Calculated properties

Within r2SCAN+U, Cr2CCl2 in P-3m1 is found to have a heat of formation of -0.62 eV atom⁻¹.